Calculated properties

anti-CdI2-type tantalum hemicarbide by r²SCAN+rVV10 → DOS near E_F (about ±0.4 eV) 0.230 states/eV per atom
hafnium zirconium tantalum selenide (HfZrTa₂Se₈) in P2/m, As_Se defect (next to 2 Hf and 1 Ta), with 6.25% arsenic by rev-vdW-DF2 → DOS near E_F (about ±0.4 eV) 0.376 states/eV per atom
Ni-Cu-Zn compound NiCu₂Zn in P4/mmm, neutral Zn_Ni defect, 32-atom host supercell by DFT-PBE → DOS near E_F (about ±0.4 eV) 0.347 states/eV per atom
ordered TaAs₀.₅P₀.₅ in P6̄m2, neutral V_P defect, 36-atom host supercell by r²SCAN+SOC → DOS near E_F (about ±0.4 eV) 0.231 states/eV per atom